BaLaFeO4 (I4mm, tetragonal), (100) surface plane, 9.4-Å-thick slab; PBEsol; total magnetic moment per atom 0.57 Bohr magnetons per atom
TiAu3Zn2 (P4/mmm, tetragonal), (110) surface plane, 4.3-Å-thick slab; r2SCAN+D3(BJ)-ATM; total magnetic moment per atom 0.25 Bohr magnetons per atom
Cs2CrF6 (Fm-3m), (110) surface, 9.4 Å film; N12-SX; total magnetic moment per atom 0.22 Bohr magnetons per atom
UNi2Sn (Fm-3m, cubic), (110) surface plane, 6.8-Å-thick slab; LDA; total magnetic moment per atom 0.35 Bohr magnetons per atom
Rb2VCl3F (Immm), (100) surface, 4.2 Å film; r2SCAN+D3(BJ)-ATM (remark: not the ground state); total magnetic moment per atom 0.43 Bohr magnetons per atom
Mn4BrClI10 (Imm2, orthorhombic); r2SCAN+rVV10; total magnetic moment per atom 1.00 Bohr magnetons per atom
K2MnGeF6 (R-3); PBEsol+U; total magnetic moment per atom 0.50 Bohr magnetons per atom
Co3PdNi2 (P3m1), (11-20) surface, 5.1 Å film; r²SCAN; total magnetic moment per atom 1.31 Bohr magnetons per atom
Sr2Mn2SnO8 (C2/m, monoclinic), (110) surface plane, 5.2-Å-thick slab; r²SCAN; total magnetic moment per atom 0.46 Bohr magnetons per atom
GdVO3 (Pnma, orthorhombic); HSE06 (remark: not the ground state); total magnetic moment per atom 1.80 Bohr magnetons per atom
SrFeRhAs2 (I-4m2, tetragonal), (100) surface plane, 4.0-Å-thick slab; r²SCAN; total magnetic moment per atom 0.55 Bohr magnetons per atom
Mn3CoP4 (Pm, monoclinic); PBEsol; total magnetic moment per atom 0.08 Bohr magnetons per atom
Ta2NbCo9 (R-3m, rhombohedral), (0001) surface plane, 12.3-Å-thick slab; HSE06; total magnetic moment per atom 0.71 Bohr magnetons per atom
NbFe2In (Fm-3m, cubic), (110) surface plane, 4.3-Å-thick slab; r²SCAN; total magnetic moment per atom 1.09 Bohr magnetons per atom
Rb2VF5 (Immm, orthorhombic); PBEsol; total magnetic moment per atom 0.25 Bohr magnetons per atom
CaNi2 (P63/mmc), (10-10) surface, 4.3 Å film; PBEsol; total magnetic moment per atom 0.22 Bohr magnetons per atom